First-principles data

With r2SCAN, we obtain for the 15 O atoms (those within 4 Å of the defect) at an O vacancy holding one H (charge -1; as H on metal; the missing O was bonded to 3 Ga; nearest metals Ga at 1.9 Å, Ga at 1.9 Å, Ga at 2.0 Å, Ga at 2.6 Å and Ga at 3.2 Å) in Ga<sub>2</sub>O<sub>3</sub> (amorphous) (remark: not checked against measurements; a learned potential made the glass; metals trap two of the electrons; without the cell's charged background, about 0.2 eV higher per unit of positive charge) a mean initial-state O 1s binding-energy shift (relative to the same atoms without the defect) of -0.18 eV.
Calculations on antisite Si on the C sublattice neighboring a vanadium dopant on a Si site in 4H-silicon carbide (4H polytype, charge +2, spin 1/2, on the hexagonal site of C and the hexagonal site of Si, about Cs symmetry, nucleus: Si with 4 C at 1.88 to 1.90 Å, 3.59 Å from the atom with the most spin, mean of 2 alike) with DD-PBE0 on HSE06 geometries yield a net spin on the atom (in its Voronoi cell) of 0.006 electrons.
Calculations on the B<sub>Si</sub>–N<sub>O</sub> pair in hafnium silicate (I4<sub>1</sub>/amd, #141) (charge -1, spin 1/2, about Cs symmetry, nucleus: Si with 4 O at 1.62 to 1.63 Å, 4.12 Å from the atom with the most spin) with PBEsol on HSE06 geometries (remark: the isotropic part lacks core polarization) yield an isotropic ²⁹Si hyperfine coupling a of 1.09 MHz and an axial ²⁹Si hyperfine coupling b (A∥ = a + 2b) of -0.19 MHz.
With HSE06, we obtain for C on O's site next to Ge on Zr's site in monoclinic ZrO2 (P21/c) (charge -1, spin 1/2, on the O site with 4 Zr at a mean 2.21 Å, about C1 symmetry, nucleus: C with 1 Ge at 1.91 Å and 3 Zr at 2.32 to 2.50 Å, part of the defect and with the most spin) (remark: this charge is never the stable one) an isotropic ¹³C hyperfine coupling a of 46.5 MHz, an axial ¹³C hyperfine coupling b (A∥ = a + 2b) of 61.5 MHz, a net spin on the atom (in its Voronoi cell) of 0.733 electrons, a net s spin on the atom (in its PAW sphere) of 0.019 electrons and a net p spin on the atom (in its PAW sphere) of 0.353 electrons.
With rev-vdW-DF2, we obtain for the reaction Ni(CH2CHCH2)(Cp)* → Ni(Cp)* + CH2CHCH2* on Ni/Si-terminated NiSi(111) precovered with 7.8 Ni per nm² (supercell area of 1.16 nm²) (remark: this method missed its lab check on clean surfaces' barriers; an adsorbed state may be short-lived; the barrier may be far too high, as the top wasn't joined to the reactant; a lower path, on which other bonds change too, may exist; no saddle, as the path falls straight to the products) an energy of the proposed path's top above the adsorbed reactant of 0.27 eV.
Calculations on a Ga atom (bonded to 4 O; 2.69 Å from the defect) at an O vacancy (charge +2; the missing O was bonded to 1 Ga and 3 Zn; nearest metals Zn at 2.4 Å, Zn at 2.5 Å, Zn at 2.6 Å, Ga at 2.7 Å and In at 3.1 Å) in amorphous In-Ga-Zn oxide (In:Ga:Zn = 3:2:1) with r2SCAN (remark: not checked against measurements; a learned potential made the glass; without the cell's charged background, about 0.2 eV higher per unit of positive charge; with the core hole its sign may differ) yield an initial-state Ga 1s binding-energy shift (relative to its element's mean in the defect-free film) of 0.32 eV and an initial-state Ga 1s binding-energy shift (relative to the same atom without the defect) of 0.37 eV.
With HSE06, we obtain for a Zr atom (bonded to 6 O at 1.95 to 2.33 Å; 2.1 Å from the defect's centre; 0.3 Å into the amorphous SiO2 from the SiO2/Hf0.5Zr0.5O2 interface nearest the channel's lower face) at an O vacancy (charge +1; spin moment 1 μB; 0.1 Å into the amorphous SiO2 from the SiO2/Hf0.5Zr0.5O2 interface nearest the channel's lower face) in a stack of Hf<sub>0.5</sub>Zr<sub>0.5</sub>O<sub>2</sub>/SiO<sub>2</sub>/Si(001) (remark: one small model of the interface) an intrinsic-atomic-orbital (IAO) charge of Zr (ground state) of 1.56 e.
Calculations on a Si₂Ge≡Si• centre near the interface of SiO<sub>2</sub> on Si<sub>0.75</sub>Ge<sub>0.25</sub>(110) pseudomorphically strained to Si (0.8 Å into the Si0.75Ge0.25 from interface 2, total charge 0, reaction: Si• + HF → Si-F + H) with r²SCAN+rVV10 + transition-state theory with a kT/h prefactor (remark: one path at one site in one model; the released atom ends up bonded, not free; not checked against measurements) yield a log10 of the zero-point-corrected forward rate per second (at 125 °C) of -1.1, a log10 of the zero-point-corrected forward rate per second (at 400 °C) of 4.8, a log10 of the zero-point-corrected reverse rate per second (at 125 °C) of -2.3 and a log10 of the zero-point-corrected reverse rate per second (at 400 °C) of 4.1.